PBEsol+DMFT predicts that ZrVNi2Ge4 in P4mm (on the lattice of ZrTiNi2Ge4) has a largest lasting moment of a d shell in the paramagnet of 0.644 μB, a largest instantaneous moment of a d shell of 2.035 μB and a mass enhancement of the quasiparticles of 1.412. PBEsol+DMFT predicts that WPd₂Ag in P4/mmm has a largest lasting moment of a d shell in the paramagnet of 0.009 μB, a largest instantaneous moment of a d shell of 0.760 μB and a mass enhancement of the quasiparticles of 1.018. PBEsol+DMFT gives Sc3Pd2Au in P4/mmm a largest lasting moment of a d shell in the paramagnet of 0.000 μB, a largest instantaneous moment of a d shell of 0.734 μB and a mass enhancement of the quasiparticles of 1.004. PBEsol+DMFT predicts that Sc₃RuAg₂ in P4/mmm (-1% [001] uniaxial strain) has a largest lasting moment of a d shell in the paramagnet of 0.047 μB, a largest instantaneous moment of a d shell of 1.433 μB and a mass enhancement of the quasiparticles of 1.012. PBEsol+DMFT gives ordered Hf₀.₇₅Ti₀.₂₅N in Cmmm a largest lasting moment of a d shell in the paramagnet of 0.181 μB, a largest instantaneous moment of a d shell of 1.463 μB and a mass enhancement of the quasiparticles of 1.130. PBEsol+DMFT gives Y₂Ti₃MnAl₄C₂ in Fmmm (remark: not the ground state) a largest lasting moment of a d shell in the paramagnet of 2.096 μB and a largest instantaneous moment of a d shell of 2.696 μB. PBEsol+DMFT gives HfMnCoRh in F-43m a largest lasting moment of a d shell in the paramagnet of 3.840 μB and a largest instantaneous moment of a d shell of 3.951 μB. PBEsol+DMFT predicts that Ni₄ZnSb in C2/m has a largest lasting moment of a d shell in the paramagnet of 0.105 μB, a largest instantaneous moment of a d shell of 0.951 μB and a mass enhancement of the quasiparticles of 1.464.